DFT results

crystal  symmetry  case  theory  remark  average electron effective mass [m_e]  observed
InGa2N3  P3m1, #156  applied [11-20]–[0001] shear of +4.5%  DFT (PBEsol)  doubtful: the gap is so narrow that the bands may be inverted  0.08  -
Li2MgSi2O6  R-3, #148  -  PBE+D3  -  0.45  -
HfGeO4  P-421m, #113  -  DFT (PBEsol)  -  0.38  -
GaAl2N3  Immm, #71  -  PBEsol+D3(BJ)  -  0.37  -
InGaAlP3  Cm, #8  -  DFT (PBEsol)  doubtful  0.35  -
LaLuAl2O6  R32, #155  biaxially strained by +1% in the (0001) plane  PBE+D3(BJ)  -  0.95  -
Na6PbWO8  P2, #3  -  DFT (PBEsol)  -  0.63  -
orthorhombic ZnSiN2  Pna21, #33  -2% uniaxial deformation along [001]  PBE+D3  -  0.34  -
BiPS4  Cmcm, #63  -  DFT (PBEsol)  doubtful  0.44  -
Cd2Ge2N3Cl3  R3, #146  -  DFT (r2SCAN)  -  0.21  -
Ge3Sn3N8  P-6, #174  -  rSCAN  -  0.18  -
HfGe2SiO8  P3  -  DFT (PBEsol)  -  0.82  -
SrSi6N8  Imm2, #44  uniaxially strained by -4.5% along [001], zero transverse strain  DFT (r2SCAN)  -  1.69  -
W3MoO12  P4mm  at 8 GPa  DFT (PBEsol)  doubtful  0.22  -
CdScInO4  R3m, #160  -1.5% uniaxial deformation along [0001]  DFT (PBE)  -  0.24  -
MgGeN2  R3m, #160  -  DFT (r2SCAN)  -  0.15  -
MgPb2TeO6  Fm-3m, #225  biaxially strained by +1.5% in the (001) plane  DFT (r2SCAN)  -  0.49  -
CdZn4Se5  I-4m2  -3% biaxial strain in the (100) plane  PBE+D3  -  0.09  -
CaMgSi2O6 diopside  -  -  DFT (r2SCAN)  -  0.45  -
Cu2GaAlO4  C2/m, #12  -  DFT (PBEsol)  -  0.53  -
LaYAl2O6  I-42m, #121  +0.8% uniaxial deformation along [100]  DFT (PBEsol)  -  0.64  -
Sc2HfO5  Cmc21, #36  -3.6% uniaxial deformation along [100]  DFT (PBEsol)  doubtful  1.64  -
Cs2AgCrCl6  P-3m1, #164  -  DFT (PBE)  doubtful  2.48  -
Li2TiWO6  R3  -  DFT (PBEsol)  doubtful  1.37  -
Sc3AlIn2N6  P31m, #157  in the unit cell of Ga3AlIn2N6  DFT (LDA)  -  0.29  -
wurtzite MgTe  -  -  DFT (PBE)  -  0.17  -
Na4Br3Cl  Pm-3m, #221  under 0.5 GPa  DFT (PBEsol)  -  0.32  -
NaP2SbSe6  C2, #5  -  r2SCAN+D3(BJ)  -  0.69  -
Mg3InGaO6  R3m, #160  -  DFT (PBEsol)  -  0.29  -
lonsdaleite (C)  -  -  rSCAN  -  0.37  C (diamond, Fd-3m): electron mass = 0.386 m_e (single crystal, conductivity, time-resolved cyclotron resonance)
GeSi2  Cm, #8  -0.8% uniaxial deformation along [010]  DFT (PBEsol)  doubtful: the gap is so narrow that the bands may be inverted  0.28  -
ScAl3N4  Pm-3m, #221  -  WC  -  0.38  -